First-principles data

Compound, Space group, Theory, net magnetic moment μ [μB per atom]
Cl6 Cu2 Fr1, C2/m, r2SCAN+rVV10, 0.00
Cu1 F6 Mg1, P312, r2SCAN, 0.12